Within r2SCAN meta-GGA, a neutral Zn vacancy in chalcopyrite ZnGeP2 (space group I-42d) (32-atom cell, from the pure elements) is found to have a formation energy of 3.38 eV.

A neutral As-on-Al antisite (site 2 of 2) in Al2BAs3 (space group P3m1) (24-atom host supercell) was studied in PBE+D4 (remark: doubtful), where its net spin moment of the cell equals 0.228 μB and its largest spin moment on one atom equals 0.070 μB.

ordered Al0.5Ga0.5N(100) (space group Pca2_1) (t_film = 5.5 Å) was studied in DFT (PBEsol) (remark: doubtful: it includes the strain energy of another functional's geometry), where its surface energy equals 1.86 J/m².

Within DFT (PBEsol), a neutral missing Mg atom in a sheet of ordered Mg0.5Cd0.5Cl2 (24-atom host supercell) is found to have an electron affinity of 7.92 eV.

CoMoSi(110) (space group F-43m) (t_film = 3.9 Å) was studied in r2SCAN meta-GGA (remark: doubtful: it includes the strain energy of another functional's geometry), where its surface energy equals 2.27 J/m².

Within DFT (PBEsol), a neutral As-on-Sb antisite in CuPt-ordered GaAs0.5Sb0.5 (space group R3m) (28-atom simulation cell, with respect to the elemental phases) is found to have a formation energy of -0.42 eV.

An ultrathin sheet of ZrBaTe6 (space group Amm2) (1 layer thick) was studied in vdW-DF-cx (remark: doubtful), where its work function equals 4.52 eV.

ordered Hf0.5Ti0.5N(010) (space group Pmmn) (t_film = 8.7 Å) was studied in r2SCAN meta-GGA, where its mean distance to the nearest neighbour equals 2.119 Å, its distance between the film's outermost nuclei equals 6.672 Å and its shortest distance between two atoms equals 2.047 Å.

A (001) film of ScLuO3 (about 12 Å thick (on the ordered crystal's own axes), with S for the outermost O) was studied in PW91, where its calculated band gap equals 1.59 eV.

ordered LuTa0.5Nb0.5O4 (space group P2) was studied in HSE06@PBE, where its calculated band gap equals 5.64 eV.

I-site Br in rock-salt cesium iodide (1 in every 16 substituted) was studied in DFT (PBE) (remark: doubtful: it includes the strain energy of another functional's geometry), where its substitution energy equals -0.36 eV.

A neutral missing Si atom (site 2 of 2) in ordered Hf0.5Zr0.5SiO4 (space group Pm) (24-atom host supercell) was studied in r2SCAN meta-GGA, where its net spin moment of the cell equals 4 μB and its largest spin moment on one atom equals 1.214 μB.

Sn3SiGe2 (space group Imm2) was studied in DFT (PBEsol), where its formation energy equals 0.10 eV per atom.

Mg2AsCl(11-20) (space group R3m) (t_film = 10.9 Å) was studied in HSE06 hybrid DFT, where its electron affinity equals 3.47 eV.

Within DFT (PBE), Mn3CrTe4(10-10) (space group P-3m1) (t_film = 7.1 Å) (remark: not the ground state) is found to have a density of states within about 0.2 eV of the Fermi level of 0.698 states/eV per atom, a spin polarisation near the Fermi level of 16.23 % and a largest spin moment on one atom of 3.683 μB.

Within DFT (PBE), cupric oxide(101) (space group P4_2/mmc) (t_film = 10.2 Å) is found to have a mean distance to the nearest neighbour of 1.899 Å, a distance between the film's outermost nuclei of 8.763 Å and a shortest distance between two atoms of 1.845 Å.

Within DFT (PBE), brookite (titanium dioxide) is found to have a calculated smallest direct gap of 2.384 eV. In experiments on it, the band gap is 3.2 eV (brookite, approximate).

The (100) surface of TiFeB2 (space group Pmn21) (9.1 Å film) was studied in DFT (PBE) (remark: not the ground state), where its density of states within about 0.2 eV of the Fermi level equals 0.584 states/eV per atom, its spin polarisation near the Fermi level equals -6.73 % and its largest spin moment on one atom equals 1.103 μB.

Na (space group Im-3m) was studied in DFT (PBE), where its lattice constant a equals 4.178 Å, its density equals 1.047 g/cm³, its mean distance to the nearest neighbour equals 3.618 Å and its mean distance from Na to its 8 nearest neighbours equals 3.618 Å. Experimentally, Na (Im-3m) has a = 4.291 Å (bcc) and a density of 0.97 g/cm³ (β, bcc, 293 K).

CdSnPBi(11-20) (space group R3m) (t_film = 8.9 Å) was studied in DFT (PBE), where its mean distance to the nearest neighbour equals 2.621 Å, its distance between the film's outermost nuclei equals 7.463 Å and its shortest distance between two atoms equals 2.446 Å.

Within DFT (PBEsol), ordered Cd0.625Hg0.25Zn0.125Se (space group Cm) is found to have a bulk modulus of 53 GPa.

Within DFT (PBEsol), VTaC2 (space group R-3m) is found to have a volume of 9.9 Å³ per atom.

Within DFT (PBE), Cu3BrI2(100) (space group Imm2) (t_film = 8.5 Å) is found to have an electron affinity of 3.27 eV.

Within PET-OMat-S+D3(BJ) (machine-learned potential), a neutral missing Al atom (site 2 of 4) in ordered AlP0.75As0.25 (space group Cm) (32-atom simulation cell, with respect to the elemental phases) is found to have a formation energy of 5.35 eV.